Simulation summary

[rev-vdW-DF2] N₂H₄* → NH₂NH* + H* on acac-precovered Mo(321) (1.8 acac/nm²), 1.67 nm² cell, acac: acetylacetonate (remark: this method missed its lab check on clean surfaces' barriers; the layer has a lower arrangement that the search missed; any barrier to entering the layer is left out): apparent activation barrier, referenced to the gas-phase reactant = -1.24 eV